Compound; Symmetry; System; Functional; Remark; Result
BaZnF2Cl2; R-3m; -; DFT (PBEsol); -; mean atomic volume 23.0 A^3/atom
VCr3N4; Pmmm; -; DFT (PBE); "not the ground state; doubtful"; "a-axis lattice constant 2.950 angstrom; lattice parameter b 4.145 angstrom; unit-cell parameter c 5.822 angstrom; crystallographic density Dx 6.134 g cm⁻³; ⟨dNN⟩ 2.058 angstrom"
HfNb2CN2; Imm2; +1.2% uniaxial deformation along [010]; DFT (PBEsol); -; "longest C–neighbour distance in the first coordination sphere 2.229 angstrom; average lateral strain -0.251 %"
CoNiSi4; R-3m; -; DFT (PBE); doubtful: it includes the strain energy of another functional's geometry; formation energy -0.43 eV atom⁻¹
Au2Ag; P63/mmc; -; DFT-LDA; -; density of states within about 0.2 eV of the Fermi energy 0.251 states/eV per atom
ScCu3Se3; R-3; -; DFT-LDA; doubtful: the result may owe much to the strain of another method's geometry; computed Eg 0.70 eV
CuAu-ordered GaInP2; P-4m2; -; GFN1-xTB (tight binding); -; mean atomic volume 24.1 A^3/atom
WAsI; P-6m2; -; DFT (PBE); -; density of states within about 0.2 eV of the Fermi energy 0.857 states/eV per atom
Pb3SnO4; Pm; -; rev-vdW-DF2; doubtful: the k-points may have missed a band edge, or a crossing of bands; effective mass of electrons 0.46 m_e
HfW2N3; I4/mmm; -; r2SCAN meta-GGA; -; mean atomic volume 10.9 A^3/atom
Gd3ZnGaS7; P63; -; PBE+U; -; largest atomic spin magnetic moment 6.860 Bohr magnetons
GaAl4P5; Cm; -; HSE06@PBE; -; computed Eg 2.29 eV
HfWN2; P-6m2; -3% uniaxial deformation along [1-100]; DFT (PBEsol); -; mean atomic volume 10.7 A^3/atom
SiGe5Sb8; Pm; -; AM05; -; density of states within about 0.4 eV of the Fermi energy 0.364 states/eV per atom
CdPbSSe; R3m; under biaxial strain of +1% in the (10-10) plane; rev-vdW-DF2; -; "energy relative to the unstrained structure 1.327 meV/atom; average in-plane stress (σxx + σyy)/2 (tensile > 0) 0.834 GPa"
Al2PAs; Pmn21; -; PET-OMat-S+D3(BJ) (machine-learned potential); -; formation energy -0.49 eV atom⁻¹
Sn2HfZrO6; P4/mmm; -; DFT (PBEsol); doubtful; hole effective mass mh* harmonically averaged over directions 0.374 m_e
CoRu2Si6; Immm; -; SCAN; doubtful: it includes the strain energy of another functional's geometry; formation energy -0.37 eV atom⁻¹
CaBi2SnO6; R-3; under biaxial strain of -1.5% in the (0001) plane; PBE+D3(BJ); -; effective mass of electrons 0.51 m_e
Cd5ZnS6; R3; under biaxial strain of -2% in the (0001) plane; PBE+D3(BJ); -; computed lowest direct bandgap 1.260 eV
PbSnS2; R-3m; -; MACE-MPA-0 (machine-learned potential); without LO-TO splitting; ω_max(Γ) 218 1/cm
PtSe2; -; 2D sheet, uniaxial strain of -1.2% in the sheet plane, transverse to the shortest primitive vector; DFT (PBEsol); doubtful: the k-points may have missed a band edge, or a crossing of bands; computed Eg 1.31 eV
Zr3Ge3N8; Imm2; -; PET-OMat-S+D3(BJ) (machine-learned potential); without LO-TO splitting; ω_max(Γ) 846 1/cm
h-BN; P63/mmc; +0.75% shear strain between [11-20] and [1-100]; rev-vdW-DF2; -; lowest q = 0 optical phonon frequency ν_opt (minus sign if imaginary) 36.55 1/cm